DFT results

PBEsol at r2SCAN's lattice predicts that Ge on Al's site next to interstitial N in wurtzite AlN (P63mc) (charge -2, Cs symmetry, local vibrational mode: the highest of 2, mostly of atoms other than the defect's N) has a wave number within the harmonic approximation of 1020 1/cm.

RPBE at r2SCAN's lattice predicts that a defect pair of Si incorporated on the La sublattice and N incorporated on the O sublattice in hexagonal La₂O₃ (charge +2, at a 4-fold site of O, C1 symmetry, local vibrational mode: the 3rd highest of 5) (remark: its lab check passed, but had no case like this) has a wave number within the harmonic approximation of 774 1/cm.

r2SCAN+rVV10 predicts that the band of the rock of CH3 bonded to Al (mixed with the rock of CH3 bonded to Ga; the highest in wavenumber of 4 such; one mode per cell) at the reacting site before the step AlMe2* → AlMe* + Me* (earlier: AlMe3 monomer dissociates at its bond to Me) on bare amorphous InGaZnO₄ (1.2 nm² cell) (remark: such values missed their lab check in r2SCAN+rVV10; one small patch, and a learned potential made the glass) has a wave number (harmonic) of 743 1/cm.

r2SCAN gives Mg on Ga's site next to O on P's site in zinc-blende GaP (F-43m) (charge 0, C3v symmetry, local vibrational mode: the 2nd highest of 2, 2-fold degenerate, in a phonon gap) (remark: its lab check passed, but had no case like this; the cell may be too small) a wave number within the harmonic approximation of 281 1/cm, a vibrational wavenumber in the harmonic approximation using a cell with 64 sites and a single k point of 281 1/cm, a harmonic wavenumber after ¹⁶O → ¹⁸O isotopic substitution of the defect's oxygen of 271 1/cm and a harmonic mode frequency ω (defect Mg as ²⁶Mg instead of ²⁴Mg) of 281 1/cm.

r2SCAN+rVV10 predicts that the band of the O-C stretch of CH3 bonded to O (one mode per cell) at the reacting site before the step OMe* → H2C=O* + H* (earlier: OMe is adsorbed alone) on uncovered (110) face of molybdenum (1.1 nm² cell) (remark: such values missed their lab check in r2SCAN+rVV10) has a wave number (harmonic) of 1005 1/cm and a harmonic freq. (deuterated, H → D) of 992 1/cm.

r2SCAN gives a defect pair of a H interstitial defect and Si incorporated on the In sublattice in zinc-blende InP (charge 0, C3v symmetry, local vibrational mode: the 7th highest of 7, 2-fold degenerate, in a phonon gap) (remark: its lab check passed, but had no case like this) a wave number within the harmonic approximation of 205 1/cm and a wavenumber ν̃ in the harmonic approximation (Si-30 replacing Si-28 on the defect's Si site) of 203 1/cm.

rev-vdW-DF2 gives the band of the symmetric Co-Mo stretch of Mo bonded to Cl, four Co and two O (mixed with the motion of the slab's own bonds; one mode per cell) at the reacting site after the step MoO2Cl2 → MoO2Cl* + Cl* on uncovered (0001) face of cobalt (0.8 nm² cell) (remark: such values missed their lab check in r2SCAN+rVV10; the product may have lower forms; less sure, as it couples to atoms that were held) a wave number (harmonic) of 302 1/cm.

PBEsol gives the band of the bend of OH bonded to Hf (one mode per cell) at the reacting site before the step O-H* + RuCp2 → O-Ru(C5H5)* + CpH on OH-covered monoclinic HfO₂(1̄11) (2.3 terminal OH nm⁻², 2.3 bridging OH nm⁻²) (1.3 nm² cell) (remark: such values missed their lab check in r2SCAN+rVV10) a wave number (harmonic) of 686 1/cm.

r2SCAN+rVV10 gives the band of the symmetric Hf-Cl stretch of Cl bonded to Hf and Rh (one mode per cell) at the reacting site after the step HfCl4 → HfCl3* + Cl* on uncovered (111) face of rhodium (1.0 nm² cell) (remark: such values missed their lab check in r2SCAN+rVV10; noisy force constants; the product may have lower forms) a wave number (harmonic) of 312 1/cm.

PBEsol at r2SCAN's lattice predicts that a defect pair of an O monovacancy and Al incorporated on the Y sublattice in cubic Y₂O₃ (Ia3̄) (charge +1, C1 symmetry, local vibrational mode: the only one, mainly a stretch of O-Al) (remark: its lab check passed, but had no case like this; may lie within the host's longitudinal optical band) has a wave number within the harmonic approximation of 616 1/cm.

rev-vdW-DF2 predicts that the band of the scissor of BH2 bonded to B and N (2 modes per cell) at the reacting site after the step N-H* + B2H6 → N-B2H5* + H2 on (0001) surface of β-Si₃N₄ bearing 6.0 NH₂ and 6.0 NH per square nanometer (1.5 nm² cell) (remark: such values missed their lab check in r2SCAN+rVV10; the product may have lower forms) has an intensity-weighted ⟨ν̃_harm⟩ of 1157 1/cm.

PBEsol gives the band of the O-H stretch of weakly hydrogen-bonded OH bonded to Si (the highest in wavenumber of 3 such; one mode per cell) at the reacting site after the step Hf-O-H* + HfCl4 → Hf-O-HfCl3* + HCl (earlier: HfCl4 binds at O-H and loses Cl as HCl, then H2O replaces the grafted group's Cl with OH, releasing HCl (three times)) on (101) surface of α-cristobalite SiO₂ with 4.9 Q³ silanols/nm² (1.6 nm² cell) (remark: such values missed their lab check in r2SCAN+rVV10; the product may have lower forms) a wave number (harmonic) of 3593 1/cm.

RPBE predicts that a defect pair of an O interstitial defect and substitutional P in diamond-cubic Ge (at the measured lattice, charge +1, Cs symmetry, local vibrational mode: the 2nd highest of 4) has a vibrational wavenumber in the harmonic approximation using a cell with 64 sites and a single k point of 427 1/cm.

r2SCAN gives a defect pair of Si incorporated on the Al sublattice and Mg incorporated on the Al sublattice in rhombohedral LaAlO₃ (charge 0, C1 symmetry, local vibrational mode: the only one, mostly of atoms other than the defect's Si) (remark: its lab check passed, but had no case like this; may lie within the host's longitudinal optical band) a wave number within the harmonic approximation of 783 1/cm, a wavenumber ν̃ in the harmonic approximation (Si-30 replacing Si-28 on the defect's Si site) of 781 1/cm and a ¹⁸O-labelled mode wavenumber in the harmonic approximation (label replacing one ¹⁶O at 1.75 Å from the Si of the defect) of 776 1/cm.

PBEsol predicts that a defect pair of Nb incorporated on the W sublattice and N incorporated on the S sublattice in tungstenite (WS₂) (P6₃/mmc) (2H polytype, at the measured lattice, charge 0, Cs symmetry, local vibrational mode: the 3rd highest of 5) has a wave number within the harmonic approximation of 590 1/cm.

PBEsol gives the band of the bend of GeH bonded to Ge and two Si (2 modes per cell) at the reacting site before the step O-H* + Hf(NMe2)4 → O-Hf(NMe2)3* + HNMe2 on Si₀.₅Ge₀.₅(100) with each dimer bearing OH at its Si end and H at its Ge end, on alternating sides from dimer to dimer along the row (1.2 nm² cell) (remark: one random arrangement of the alloy) an intensity-weighted ⟨ν̃_harm⟩ of 534 1/cm.

rev-vdW-DF2 predicts that the band of the Ti-Cl stretch of Cl bonded to Ti (mixed with the symmetric Ru-Ti stretch of Ti bonded to Cl and three Ru; one mode per cell) at the reacting site after the step TiCl2* → TiCl* + Cl* (earlier: TiCl4 dissociates at its bond to Cl, then the fragment gives Cl to the face) on uncovered (0001) face of ruthenium (1.0 nm² cell) (remark: such values missed their lab check in r2SCAN+rVV10; the product may have lower forms) has a wave number (harmonic) of 444 1/cm.

r2SCAN+rVV10 predicts that the band of the Ir-O stretch of O bonded to Ir and Mo (2 modes per cell) at the reacting site before the step MoO2Cl* → MoO2* + Cl* (earlier: MoO2Cl2 dissociates at its bond to Cl) on uncovered (111) face of iridium (1.0 nm² cell) (remark: such values missed their lab check in r2SCAN+rVV10) has an intensity-weighted ⟨ν̃_harm⟩ of 369 1/cm.

r2SCAN gives F on O's site next to interstitial H in ZrSiO4 (I41/amd) (charge 0, C1 symmetry, local vibrational mode: the highest of 4, mainly a stretch of Si-H) a wave number within the harmonic approximation of 2345 1/cm, a harmonic LVM frequency ω after D-for-H substitution at the defect of 1686 1/cm and an ω_harm (²⁸Si → ³⁰Si at one Si 1.46 Å from defect H) of 2343 1/cm.

rev-vdW-DF2 predicts that the band of the P-H stretch of PH2 bonded to Ge (2 modes per cell) at the reacting site after the step PH3(g) → PH2* + H* (at two bonded surface atoms (bare Ge and bare Ge)) on otherwise H-covered Si(110) (1.3 nm² cell) (remark: the product may have lower forms) has an intensity-weighted ⟨ν̃_harm⟩ of 2291 1/cm.

rev-vdW-DF2 gives the band of the antisymmetric deformation of CH3 bonded to N (mixed with the umbrella of CH3 bonded to N; 8 modes per cell) at the reacting site after the step SiMe2(NMe2)2 → SiMe2(NMe2)* + NMe2* on clean alpha-Al₂O₃ (0001) (1.4 nm² cell) (remark: such values missed their lab check in r2SCAN+rVV10; other bonds also changed, which the equation doesn't show; the product may have lower forms) an intensity-weighted ⟨ν̃_harm⟩ of 1446 1/cm.

rev-vdW-DF2 predicts that the band of the Mo-O stretch of O bonded to Mo and two W (mixed with the symmetric W-O stretch of O bonded to Mo and two W; one mode per cell) at the reacting site before the step MoO2Cl* → MoO2* + Cl* (earlier: MoO2Cl2 dissociates at its bond to Cl) on bare W(110) (1.1 nm² cell) (remark: such values missed their lab check in r2SCAN+rVV10; other bonds also changed, which the equation doesn't show) has a wave number (harmonic) of 526 1/cm.

rev-vdW-DF2 gives the band of the bend of NH bonded to three Ga (the lower in wavenumber of 2 such; one mode per cell) at the reacting site before the step N-H* + SiMe3(NMe2) → N-SiMe3* + HNMe2 on GaN(101̄0) with all Ga on-top sites singly occupied by NH₂ and all N on-top sites by H (1.0 nm² cell) a wave number (harmonic) of 983 1/cm.

RPBE at r2SCAN's lattice gives a defect pair of antisite C on the Si sublattice and B incorporated on the Si sublattice in zinc-blende SiC (3C polytype, charge 0, Cs symmetry, local vibrational mode: the 2nd highest of 6, mostly of atoms other than the defect's C and B, in a phonon gap) (remark: its lab check passed, but had no case like this) a wave number within the harmonic approximation of 706 1/cm.